compound, symmetry, case, theory, remark, result
Nb2SnSe6, P-3m1, -, HSE06+D3(BJ), -, enthalpy of formation -0.71 eV/atom
NaRuF6, R-3, -, PBEsol, doubtful: it relaxed to a cell whose proportions differ from the given one's by over 8%, bulk modulus 4 GPa
Rb2ZrClI3Br2, Cm, +3% uniaxial strain along [001], HSE06, -, calculated minimum direct energy gap 2.989 eV
Cu2HgSnSe3Te, Cm, -1.5% isotropic strain within the (010) plane, rVV10, -, D(E) averaged from about 0.2 eV below to about 0.2 eV above E_F 0.094 states/eV per atom
LaAuO2, R-3m, -, PBEsol, -, calculated band gap E_g 2.40 eV
LaCu2P2, P-3m1, -, LDA+SOC, -, D(E) averaged from about 0.2 eV below to about 0.2 eV above E_F 0.589 states/eV per atom
MgZn4Se3Te2, Cm, -, HISS+SOC, -, volume 25.7 Å³/atom
Sr2LuBiO6, C2/m, -, PBEsol, -, bulk modulus 131 GPa